Simulation summary

1. Cu4Rh2Ti5Al (I4mm): MACE-MPA-0 (machine-learned potential) (remark: doubtful: the cell and its end members may not have kept one structure) energy of mixing from Cu2RhAl3 and Cu2RhTi3 in the P4/mmm structure -32.53 meV/atom
2. Cu2RhTi2Al (I4/mmm): MACE-MPA-0 (machine-learned potential) (remark: doubtful: the cell and its end members may not have kept one structure) energy of mixing from Cu2RhAl3 and Cu2RhTi3 in the P4/mmm structure -77.82 meV/atom